| crystal | symmetry | system | method | remark | result |
|---|---|---|---|---|---|
| SiO2 on the polar faces of Al0.25Ga0.75N | - | O atom (bonded to 1 Si at 1.64 Å and 2 Ga at 1.96 to 2.25 Å; 0.7 Å into the amorphous SiO2 from the interface at the metal face (0001) of Al0.25Ga0.75N) in a stack | r2SCAN ΔSCF on HSE06 geometries | atoms' shifts narrowly missed their lab check; one small model of the interface | O 1s CLS vs. mean BE inside a-SiO2 -0.87 eV |
| InP (indium phosphide) | F-43m | substitutional Tl on the In site at the (111) intrinsic stacking fault, charge state 0 | r2SCAN (VASP) | not checked against measurements | E_seg at the site nearest the fault plane, negative for binding 0.008 eV; minimum segregation energy among sites near the fault, negative if attractive 0.000 eV |
| N2 adsorbed on amorphous Si3N4 with 4.3 NH2 and 4.3 NH per nm² | - | undissociated, 0.86 molecules/nm² | r2SCAN+rVV10 | one small patch, and a learned potential made the glass; the surface is metastable, as it has a lower form | net atoms-in-molecules (Bader) charge on the adsorbate -0.01 e; adsorption-induced vacuum level shift 0.00 eV |
| W | Im-3m | As on W's site at the coherent twin boundary on (112) | DFT (r2SCAN) | - | arsenic Bader net charge at the nearest site to the fault plane -0.73 e; d_NN(As), site closest to fault plane 2.744 Å; Q_Bader(As), far from the fault -0.72 e; nearest-neighbor distance of As far from the fault 2.76 Å; relaxation volume at a bulk-like site far from the fault plane -1.3 Å3 |
| one Ti atom replacing one Si atom 3.2 Å under the Si-terminated (110) face of Mo3Si | - | - | r2SCAN+rVV10 on rescaled rev-vdW-DF2 geometries | the same calculation in rev-vdW-DF2 missed its lab check on pure metals | Ti_Si defect formation energy with chemical potentials from solid Ti and solid Si 1.13 eV |
| ScNiSi3 (scandium nickel silicide) | Cmmm | cell edges c, a, b in order of increasing length | DFT (r2SCAN) | - | cell parameter a 3.835 Å; lattice parameter b 20.595 Å; cell parameter along the c axis 3.819 Å |
| clean W(110) compared with amorphous HfO2 with an OH density of 6.7 nm⁻² | - | initial uptake of tetrakis(dimethylamido)hafnium after the inhibitor trimethoxy(propyl)silane (100 Pa; a layer with a one-molecule gap in each cell wherever it stays), precursor pressure of 10 Pa | transition-state theory on optB88-vdW//r2SCAN+rVV10 (no better than guessing on published processes) | r2SCAN+rVV10 missed its lab check on sticking probabilities; first steps on ideal surfaces, not a film's selectivity; one patch of a glass that a learned potential made; the limits are for a further step that takes 1 s or no time; this approach missed its lab check on selectivity | lower estimate of log10 of the relative uptake rate, W(110) vs. HfO2, at T = 150 °C 2.5; orders of magnitude by which uptake on W(110) is faster than on HfO2 at 150 °C, upper limit 7.7 |
| amorphous SiN:H containing 20 at.% hydrogen (modeled as Si44N62H26) | - | reaction Si-N + CH3OH → Si-OCH3 + H-N of one molecule with one Si-N bond, at one 1.79 Å bond picked for a low transition state, with the attacked Si bonded to 1 H and 3 N, and the leaving N to 1 H and 2 Si at angles of 119° and 126° to the bond | PBE0-D3(BJ) on r2SCAN+rVV10 geometries | the glass is a bond-switching model | computed Γ-point band gap of the cell before the molecule is introduced 6.19 eV; computed reactant-state energy gap of the cell at the Gamma point (molecule alongside) 6.09 eV; computed HOMO–LUMO gap of the transition-state cell at Γ 6.07 eV; computed E_g(Γ) of the product cell 6.00 eV |
| gas-phase ion-pair formation e⁻ + SiCl2(OEt) → SiCl2⁻ + OEt⁺ (rearranged) + e⁻ | - | - | PBE0-D3(BJ)//ωB97X-D3(BJ) | not checked against measurements | thermodynamic threshold energy at 0 K 8.10 eV |
| aq. reaction producing HF + SiH(OH)(SiH3)2 from SiHF(SiH3)2 + H2O | - | undissociated solutes at 1 mol L⁻¹ in pure water, no explicit solvent molecules | LC-ωPBE-D3(BJ)/SMD//B3LYP-D4 | checked against only a few measurements; the continuum hydrates HF too weakly | Gibbs free energy of reaction at 25 °C 30.5 kJ mol⁻¹ |
| amorphous InGaZnO4 | - | O atom (neighbours Ga at 1.80 Å (which has 4 O), Zn at 1.87 Å (4 O), In at 2.20 Å (6 O); 3.53 Å from the defect) at an O vacancy (charge 0; the missing O was bonded to 1 Ga and 2 Zn; nearest metals Zn at 1.8 Å, Zn at 2.4 Å, Ga at 3.5 Å, Zn at 3.6 Å and Zn at 3.6 Å), 1 eV broadening, energy scale calibrated to ZnO's measured peak | r2SCAN with half a core hole | not checked against measurements; a learned potential made the glass; it may ionize in a larger cell; includes a lasting rearrangement of the glass | O K-edge absorption cross section at the 1st of 2 peaks 0.96 Mb; cross section at the 2nd of 2 maxima in the O K-edge NEXAFS 1.08 Mb |
| aqueous [Hf(C6H6O7)(H2O)5]²⁺ | - | dodecahedral, singlet, ligand bound by 1 alcohol OH and 2 carboxyl O, protonated at carboxyl O and coordinated alcohol O; ligand, in any protonation state: citrate | ωB97M-V/SMD//B3LYP-D4 with no outer waters | - | HOMO eigenvalue -10.558 eV; LUMO eigenvalue (state may have diffuse character) 0.350 eV; continuum solvation free energy ΔG_solv -1083.0 kJ mol⁻¹; dipole moment (origin at the center of mass) 28.40 D |
| bulk tetragonal (P4mm) PbZr0.5Ti0.5O3 | - | ordered alloy, stress-free | PBEsol on r2SCAN+rVV10 geometries | not checked against measurements | optical permittivity normal to (001) 6.25 |
| H2O adsorbed on Si(100)-(2×1), with one F on each dimer atom | - | coverage 0.85 per nm², intact | CCSD(T)-corrected RPA+rSE//r2SCAN+rVV10 | not checked against measurements | adsorbate binding energy E_b (more negative = stronger binding) -0.53 eV |
| adlayer of IrCp on Si-terminated IrSi(011) (axes b < a < c) | - | lateral cell area: 1.57 nm² | rev-vdW-DF2 | not checked against measurements; a forced packing, past saturation | average formation energy per adsorbate at a coverage of 5.1 nm⁻², relative to bulk Ir and gas-phase CH4 and H2 6.08 eV |
| an isolated pair of neutral N and Si atoms | - | lowest electronic state found, head-on collision, by centre-of-mass energy | scalar-relativistic MP2 | not checked against measurements | minimum approach distance at an energy of 1 eV 1.227 Å; minimum approach distance at an energy of 3 eV 1.185 Å; minimum approach distance at an energy of 10 eV 1.088 Å; minimum approach distance at an energy of 30 eV 0.939 Å; minimum approach distance at an energy of 100 eV 0.699 Å; minimum approach distance at an energy of 300 eV 0.4825 Å |